Simulation summary

Calculations on the reaction Ni(CO)4 → Ni(CO)3* + CO* (dissociative adsorption) on W(110) surface, no adsorbates or surface termination groups (1.13 nm² surface cell) with r2SCAN+rVV10 yield a transition-state Bader charge of the reacting Ni atom of 0.36 e and a transition-state Bader charge of the reacting C atom of 0.29 e. With r2SCAN molecular dynamics, we obtain for one impact of a neutral 25 eV Ar atom on fluorinated m-HfO₂(-111) slab with F coverage of 18.3 nm⁻² (incident at 30° from the normal, on a line that passes 1.72 Å from F 1.0 Å above the top and 1.09 Å from Hf 0.5 Å below the top, slab at 0 K, depths below the host's highest atom, negative above it) (remark: one trajectory, not a mean) a change in potential energy ΔU at t = 1.2 fs of -0.02 eV, a change in potential energy ΔU at t = 7.1 fs of 0.06 eV, a change in potential energy ΔU at t = 13 fs of 0.61 eV, a change in potential energy ΔU at t = 19 fs of 1.92 eV, a change in potential energy ΔU at t = 25.1 fs of 2.75 eV and a change in potential energy ΔU at t = 31.5 fs of 7.30 eV. With r2SCAN ΔSCF on r2SCAN+rVV10 geometries, we obtain for an O atom (bonded to C, and to Mg of the surface; one of 2 alike) of intact adsorbed Mo(CO)6 on bare MgO(100) surface (surface coverage 0.71 nm⁻²) (remark: its lab check passed, but had no case like this; a bond of the surface opens) an O 1s BE (vs. E_vac of the adsorbate-free surface, one-point calibration to experiment) of 537.49 eV, an O 1s binding energy shift relative to the substrate peak of 3.62 eV, an O 1s CLS in the initial-state approximation, relative to the substrate peak of 3.82 eV and a final-state contribution to the O 1s core-level shift relative to the substrate peak of -0.20 eV. With HSE06+D3(BJ), we obtain for an S vacancy with added F near the interface of h-BN on monolayer MoS2 (1.5 Å into the monolayer MoS2 from interface 1) (remark: one site in one model; includes a wider rearrangement of the stack; this method missed its lab check) a thermodynamic charge transition level ε(+1/0) relative to the valence band maximum of monolayer MoS₂ of 1.18 eV and a thermodynamic charge transition level ε(0/-1) relative to the valence band maximum of monolayer MoS₂ of 2.08 eV. Calculations on a Zn atom (bonded to 4 O; 3.55 Å from the defect) at interstitial H (charge -1; as a hydroxyl; nearest metals In at 2.5 Å, In at 2.7 Å, In at 2.8 Å, In at 2.8 Å and In at 3.1 Å) in amorphous ternary oxide containing indium and zinc in a mole ratio of 1 to 1 with LAK on r2SCAN geometries (remark: such values missed their lab check; a learned potential made the glass; it may ionize in a larger cell; metals trap two of the electrons, and in HSE06 such forms are almost never as stable as charge +1) yield an electric quadrupole interaction constant C_Q(⁶⁷Zn) of -16.3 MHz. With HSE06, we obtain for yttrium-site zirconium in cubic Y₂O₃ (space group Ia-3, no. 206) (charge 0, spin 1/2, on the Y site with 6 O at a mean 2.28 Å, about C3 symmetry, nucleus: O with 4 Y at 2.25 to 2.32 Å, 5.75 Å from the atom with the most spin, mean of 3 alike) a smallest-magnitude principal value of the ¹⁷O hyperfine tensor of -1.93 MHz, a ¹⁷O HFC principal value A_ii (second largest in magnitude) of -1.98 MHz, an oxygen-17 hyperfine interaction tensor eigenvalue farthest from zero of -2.70 MHz and a core-polarization contribution to the ¹⁷O isotropic hyperfine coupling constant of 0.11 MHz. Calculations on the etch step (*N)2(*NH)SiF + H2O(g) → (*N)(*NH)SiF(OH) + *NH (H2O breaking the Si-N back bond (to *N)) on β-Si₃N₄(0001) slab covered with 6.0 F/nm² and 6.0 NH/nm² (1.50 nm² surface cell) with r2SCAN+rVV10 (remark: not checked against measurements) yield an initial-state adsorption energy E_ad (negative for binding) of -0.45 eV, a reaction energy from separated reactants to product of 0.65 eV and a reaction energy from separated reactants to product at the most favorable site found of 0.01 eV. With r2SCAN, we obtain for GaN (space group F-43m, no. 216) ([100] tensile deformation with full transverse and shear relaxation) (remark: not checked against measurements; approximate; only a few wavevectors were tested) a σ_true at first loss of stability (by phonon softening) of 70.5 GPa and a tensile engineering strain at first instability of 32.8 %. With HSE06 on r2SCAN+rVV10 geometries, we obtain for Pca2₁ HfO₂ with 6.25% Ca on cation sites, compensated by vacancies on 3.12% of O sites (film constrained in plane to the (111) net of the polar phase, biaxially strained by 0%, own lowest-energy orientation, alloy modeled by one Hf₃₀Ca₂O₆₂ SQS) (remark: not checked against measurements) an energy of the highest filled state with respect to the polar Pca2_1 film's, with the anions as the alignment reference of 0.00 eV and a conduction band edge relative to that of the polar Pca21 film, with levels aligned at the anions of 0.00 eV. Calculations on a Si atom (bonded to 2 F, and to O and Ru of the surface) of intact adsorbed SiF2 on 0.25 ML O(hcp)/Ru(0001)-(2×2) (surface coverage 0.99 nm⁻²) with PBEsol ΔSCF on r2SCAN+rVV10 geometries (remark: not checked against measurements; a bond of the surface opens) yield a XPS chemical shift of Si 2p3/2 vs. Si bonded to 2 F in SiF₂(g) (adsorbate-free surface work function added) of -4.01 eV. Calculations on a C atom (bonded to 3 H and N; C-N 1.49 Å; one of 2 alike) of intact adsorbed Hf(NMe2)4 on AlN(0001) with 0.75 F per top-layer Al atom (surface coverage 1.00 nm⁻²) with PBEsol ΔSCF on r2SCAN+rVV10 geometries (remark: its lab check passed, but had no case like this; the slab has an unscreened polarization field; partly dissociated, with a bond stretched by over 18%; the slab's own field lowers the top's lines by roughly 0.55 eV against the substrate's; a bond of the surface opens) yield a C 1s BE (vs. E_vac of the adsorbate-free surface, one-point calibration to experiment) of 291.37 eV. With r2SCAN+rVV10, we obtain for a surface O atom (bonded to 3 Al, and to Ti of the adsorbate; 1.8 Å below the adsorbate-free surface's top heavy atom) beside intact adsorbed Ti(OiPr)4 on amorphous Al2O3 with 7.2 OH per nm² (coverage 0.45 per nm²) (remark: one small patch, and a learned potential made the glass; the surface is metastable, as it has a lower form; a bond of the surface opens) a shortest O–Al bond length of 1.82 Å, a longest O–Al bond length of 1.92 Å and a bond length between surface O and adsorbate Ti of 2.28 Å.